Simulation summary

Crystal  Space group  Case  Functional  Remark  Result
tetragonal HfO2 (P42/nmc) with cation sites 12.5% occupied by Ta and 3.12% vacant as charge compensation  -  stress-free, one quasi-random Hf27Ta4O64 cell  r2SCAN+rVV10  the tetragonal cell is distorted, and is tetragonal only on average  density 10.332 g/cm³; effective polar-mode frequency 217 cm-1
amorphous oxide with a metal composition of In:Ga:Zn = 3:1:1  -  In atom (bonded to 6 O; 3.78 Å from the defect) at interstitial H (charge -1; as H on metal; nearest metals In at 2.0 Å, In at 2.0 Å, In at 2.8 Å, In at 2.9 Å and In at 3.0 Å)  r2SCAN  not checked against measurements; a learned potential made the glass; usually not the lowest form at this charge; includes a lasting rearrangement of the glass; without the cell's charged background, about 0.2 eV higher per unit of positive charge; with the core hole its sign may differ  initial-state In 1s core-level shift (CLS) from the mean In binding energy in the defect-free film -0.39 eV; In 1s binding energy shift in the initial-state approximation, relative to the same atom without the defect 0.04 eV
HfO2(-111) (monoclinic, clean surface)  -  one impact of a neutral 5 eV H atom, incident along the normal, aimed at a point 0.1 Å from the highest Hf atom, on a line that passes 1.69 Å from O at the top and 0.10 Å from Hf 0.9 Å below the top, slab at 0 K, depths below the host's highest atom, negative above it  r2SCAN molecular dynamics  one trajectory, not a mean  total kinetic energy of the slab atoms after 12.5 fs 0.14 eV; total kinetic energy of the slab atoms after 14.5 fs 0.14 eV; total kinetic energy of the slab atoms after 16.5 fs 0.13 eV; total kinetic energy of the slab atoms after 18.6 fs 0.11 eV; total kinetic energy of the slab atoms after 61.4 fs 0.06 eV
monoclinic GaInO4Zn  P2/m  interstitial fluorine (F_i), with its cations ordered, net spin 2 μB at charge +1 and 1 μB at charge 0, in a metastable form at charge 0  HISS  the same atoms are lower as another defect; from an extrapolated curve; such values missed their lab check  Franck–Condon shift dFC in charge state +1, from the geometry of charge state 0 1.37 eV; Huang–Rhys S of the final charge state +1 after a vertical transition at the geometry of charge state 0 50
ordinary Si–O bond in the vicinity of the interface of amorphous HfO2 on amorphous SiO2  -  1.3 Å into the amorphous SiO2 from interface 1, total charge 0, reaction: Si-O + H2 → Si-H + H-O  r2SCAN  one path at one site in one model; not checked against measurements  EIS − E(site⁰) − E(H2, gas) 0.00 eV; energy at the top of the minimum-energy path relative to the unreacted neutral site and isolated H2 3.96 eV
HfCl4(OH2) → HfCl4 + H2O (gas phase)  -  -  ωB97M-V//ωB97X-D3(BJ)  not checked against measurements  BDE at 0 K 0.65 eV
Σ11 (113)[1-10] symmetric tilt grain boundary in fcc Ir  -  pulled along its normal at 0 K with the lateral lattice held, 22-site bicrystal 2.7 Å across at its narrowest with boundaries 13 Å apart  RPBE  not checked against measurements  change in the ideal tensile strength from the perfect crystal's (that being pulled the same way in its smallest cell) -25.8 %
Mg-doped layered hexagonal ZnO (66.7% of cation sites, layers held flat)  -  clamped to the wurtzite phase's (0001) plane at +2% biaxial strain, one quasi-random Mg32Zn16O48 cell  PBEsol  not checked against measurements  unit-cell edge length a 3.332 Å; unit-cell edge c 4.433 Å
amorphous oxide with a metal composition of In:Ga:Zn = 2:1:2  -  In atom (bonded to 5 O and 1 H; to 6 O without the defect; 2.05 Å from the defect) at an O vacancy holding two H (charge 0; as two H on metals; the missing O was bonded to 2 In and 2 Zn; nearest metals In at 2.2 Å, In at 2.2 Å, Zn at 2.6 Å, Zn at 3.1 Å and In at 3.7 Å)  LAK on r2SCAN geometries  such values missed their lab check, which had only other elements; a learned potential made the glass  quadrupole coupling constant C_Q of ¹¹⁵In 147 MHz
Mn substituting for Sc at the Σ5 (310)[001] symmetric tilt grain boundary in L1_2-Al3Sc  -  substituting on the most compressed Sc site, one solute atom per 1.06 nm²  r2SCAN  not checked against measurements  E_seg relative to a substitutional site in bulk Al3Sc (negative if bound) -0.03 eV
isolated Kr⁰–Pd⁰ atom pair  -  lowest electronic state found, spin-unrestricted  scalar-relativistic ωB97M-V  unlike r2SCAN's  number of unpaired electrons (nα − nβ) at r = 0.4 Å 2
the reaction SiHN(CH3)2* → SiN(CH3)2* + H* on Si-terminated MnP-type RhSi(011) (axes b < a < c)  -  -  RPBE//rev-vdW-DF2  not checked against measurements  reaction energy relative to isolated adsorbed species, without coadsorbate interactions 0.40 eV